First-principles data

clean Cu(100) surface, surface Cu atom (bonded to H and 8 Cu, and to Si of the adsorbate; 0.1 Å above the adsorbate-free surface's top heavy atom) beside reacted SiH2Cl2 (split into ClH2Si (on Cu) and Cl (on Cu)), coverage 0.99 per nm² by RPBE ΔSCF on r2SCAN+rVV10 geometries (remark: its lab check passed, but had no case like this; other products may be lower) => Cu 2p3/2 binding energy (referenced to the Fermi level, calibrated to one measured line) 933.01 eV, Cu 2p3/2 binding energy shift relative to the substrate peak 0.20 eV